{"compound": "2H-tungsten ditelluride", "system": "Al_W, on 1 of 8 sublattice sites", "method": "DFT-HSE06", "remark": "doubtful", "total magnetic moment per cell [Bohr magnetons]": 0.000, "largest local spin magnetic moment μ_spin [Bohr magnetons]": 0.000}
{"compound": "Rb2Pt4Se3S3", "space_group": "P1", "method": "DFT (LDA)", "remark": "doubtful: it includes the strain energy of another functional's geometry", "heat of formation [eV atom⁻¹]": -0.70}
{"compound": "Al5In6GeP10Sb2", "space_group": "Cm", "system": "closely spaced dopants", "method": "DFT-HSE06", "remark": "doubtful: it includes the strain energy of another functional's geometry", "energy of the pair relative to the two isolated defects [eV]": 0.038}
{"compound": "NiIr2O6(001) surface", "space_group": "P42/mnm", "system": "13.9 Å thick film", "method": "DFT-PBEsol", "work function [eV]": 5.87}